DFT results

[DFT-r2SCAN] La2Co4Ge3As [Amm2, no. 38], in the La2Co4Sb3As lattice: density of states N(E) averaged over approximately E_F ± 0.2 eV = 0.644 states/eV per atom, spin polarization around the Fermi energy = -8.93 %, maximum local spin moment = 1.196 μ_B
[optPBE-vdW] Sc3HfCu2 [P4/mmm, no. 123]: theoretical band gap E_g = 0.0 eV
[DFT-HSE06] MnP-type vanadium(II) sulfide, (001) biaxial strain, ε = +1%: density of states N(E) averaged over approximately E_F ± 0.2 eV = 0.358 states/eV per atom, strain energy per atom = 2.204 meV atom⁻¹, average in-plane stress (σ_xx + σ_yy)/2 (tensile > 0) = 2.674 GPa
[MS2] RbKAuP [P2_1/m, no. 11] (remark: doubtful): direction-averaged hole mass m_h (harmonic mean) = 1.845 m0
[DFT-r2SCAN] IrPdCuGa [F-43m, no. 216], (001) biaxial strain, ε = +1%: volume per atom = 14 Å³/atom
[SevenNet-0 (machine-learned potential)] Lu2InF7 [Cmmm, no. 65]: compression modulus = 74 GPa
[DFT-PBEsol] Sc2S2O6ClF [Pm, no. 6], in the Sc2Se2O6ClF lattice: static dielectric constant ε_0 = 10
[GFN1-xTB (tight binding)] ordered GaP0.8Sb0.2 [Imm2, no. 44], (100) biaxial strain, ε = +0.5%: strain energy per atom = 0.508 meV atom⁻¹, average in-plane stress (σ_xx + σ_yy)/2 (tensile > 0) = 0.680 GPa
[TPSS] Rh3Ir [Pm-3m, no. 221]: ΔH_f = 0.0 eV atom⁻¹
[DFT-PBEsol] Sc3In3YN7 [R3m, no. 160]: lowest zone-center optical phonon frequency (negative if imaginary) = 60.16 1/cm, mean electronic dielectric constant ε_∞ = 9.220, in-plane (⊥ c) lattice thermal conductivity at 300 K = 9.291 W/mK, long-wavelength index of refraction (isotropic average) = 3.036
[DFT-PBEsol] KNaCdS2 [I-4m2]: ΔH_f = -0.9 eV atom⁻¹
[r2SCAN+SOC] CaMoAsO6 [P312, no. 149]: net magnetization = 0.1 μB/atom